When PbCs2Cl2F2 (I4/mmm) is calculated with r²SCAN+rVV10, the in-plane electron effective mass m*_ab is 0.54 m_0 and the effective electron mass in the c direction is 1.1 m_0.

When C12H10Li2N4O10 (P2_1/m) is calculated with r²SCAN+rVV10, the electron effective mass along a direction 3° from [100] is 2.0 m_0, the b-axis electron effective mass is 11 m_0 and the electron effective mass at 3° from the normal to the ab plane is 16 m_0.

We ran DFT (r2SCAN) on LiAgPu2Se4 (P2/m) and found that its b-axis electron effective mass is 6.2 m_0, its electron effective mass at 6° from the normal to the ab plane is 14 m_0 and its electron effective mass along a direction 6° from [100] is 35 m_0.

We ran DFT (r2SCAN) on SnGaLiF6 (P312) and found that its in-plane electron effective mass m*_ab is 0.79 m_0 and its effective electron mass in the c direction is 0.63 m_0.

We ran r²SCAN+rVV10 on Bi2Se2S (R-3m) and found that its in-plane electron effective mass m*_ab is 0.14 m_0 and its effective electron mass in the c direction is 0.50 m_0.

We ran r²SCAN+rVV10 on Na2FrAsS4 (I-42m) and found that its in-plane electron effective mass m*_ab is 1.1 m_0 and its effective electron mass in the c direction is 0.68 m_0.

When ErRbSeS (R3m) is calculated with r²SCAN+rVV10, the in-plane electron effective mass m*_ab is 0.46 m_0 and the effective electron mass in the c direction is 0.66 m_0.

We ran r²SCAN+U on CoCs2SiO4 (Cmc2_1) and found that its b-axis electron effective mass is 2.7 m_0, its effective electron mass in the c direction is 3.6 m_0 and its electron effective mass along a is 5.8 m_0.

When KRbSiSe3 (C2/m) is calculated with r²SCAN+rVV10, the electron effective mass along an axis tilted 21 degrees from [101] is 0.61 m_0, the b-axis electron effective mass is 0.62 m_0 and the electron effective mass along [10−1] is 2.5 m_0.

We ran DFT (r2SCAN) on shimazakiite-4O (Ca2B2O5) and found that its electron effective mass along a is 0.44 m_0, its b-axis electron effective mass is 0.61 m_0 and its effective electron mass in the c direction is 0.66 m_0.

We ran DFT (r2SCAN) on PuNaRbO3 (P2_1/m) and found that its b-axis electron effective mass is 16 m_0.

When C30H24N4 (P-1) is calculated with r²SCAN+rVV10, the electron effective mass along a is 1.4 m_0.

We ran r²SCAN+rVV10 on Ga6Cs2Ge3Te14 (P-3m1) and found that its in-plane electron effective mass m*_ab is 0.18 m_0 and its effective electron mass in the c direction is 1.2 m_0.

When Yb2O5C (Cmcm) is calculated with DFT (r2SCAN), the b-axis electron effective mass is 12 m_0 and the electron effective mass along a is 17 m_0.

When Gd2O5C (Ama2) is calculated with DFT (r2SCAN), the b-axis electron effective mass is 2.3 m_0, the effective electron mass in the c direction is 2.4 m_0 and the electron effective mass along a is 8.5 m_0.

We ran DFT (r2SCAN) on CoPS (Pca2_1) and found that its b-axis electron effective mass is 1.9 m_0, its electron effective mass along a is 2.5 m_0 and its effective electron mass in the c direction is 3.4 m_0.

We ran r²SCAN+rVV10 on RbPmTe2 (R-3m) and found that its in-plane electron effective mass m*_ab is 0.42 m_0 and its effective electron mass in the c direction is 0.72 m_0.

We ran r²SCAN+rVV10 on BiI2F (Immm) and found that its electron effective mass along a is 0.21 m_0, its effective electron mass in the c direction is 0.95 m_0 and its b-axis electron effective mass is 1.4 m_0.

We ran DFT (r2SCAN) on PbLiClF2 (Cmcm) and found that its effective electron mass in the c direction is 0.74 m_0, its electron effective mass along a is 1.3 m_0 and its b-axis electron effective mass is 1.9 m_0.

When BeRb2Cs2Sb2 (R-3m) is calculated with r²SCAN+rVV10, the in-plane electron effective mass m*_ab is 0.42 m_0 and the effective electron mass in the c direction is 0.29 m_0.

When TlLi2CsBr6 (P1) is calculated with r²SCAN+rVV10, the electron effective mass along an axis tilted 18 degrees from [110] is 0.43 m_0, the electron effective mass at 2° from the c axis is 0.72 m_0 and the electron effective mass along an axis tilted 8 degrees from [1−10] is 4.4 m_0.

We ran r²SCAN+rVV10 on CdTlBrCl2 (Cmcm) and found that its electron effective mass along a is 0.64 m_0, its effective electron mass in the c direction is 0.98 m_0 and its b-axis electron effective mass is 1.9 m_0.

We ran DFT (r2SCAN) on K2LiAsO4 (C2/m) and found that its CB effective mass m_e* at 18° from the a* direction is 0.49 m_0, its b-axis electron effective mass is 0.53 m_0 and its electron effective mass at 18° from the c axis is 0.54 m_0.

When SrCo3C4O12 (R3) is calculated with r²SCAN+U, the in-plane electron effective mass m*_ab is 28 m_0 and the effective electron mass in the c direction is 32 m_0.